When ZrTaFe (Imma, No. 74) is calculated with DFT-r2SCAN, the worst-axis resistivity scaling figure of merit ρ_0 × λ is 37.3 ×10⁻¹⁶ Ω m². We ran DFT-r2SCAN on LaSc5Al3 (P63/mcm, No. 193) and found that its enthalpy of formation is -0.30 eV atom⁻¹. We ran DFT-r2SCAN on Ca2Zn3Ga (Fmmm, No. 69) and found that its plasma energy is 4.56 eV, its root mean square (RMS) electron velocity on the Fermi surface is 5.88 ×10⁵ m/s, its resistivity–mean free path product (ρλ) is 15.4 ×10⁻¹⁶ Ω m², its ω_p,min is 4.41 eV, its largest principal plasma frequency is 4.71 eV and its product of bulk resistivity and mean free path (ρ_0λ) along the optimal axis is 14.6 ×10⁻¹⁶ Ω m². When Zn4MnTe5 (P3m1, No. 156) is calculated with r²SCAN+rVV10, the E(VB) − E(VB−1) in the spin channel of the valence-band maximum is 0.07 eV.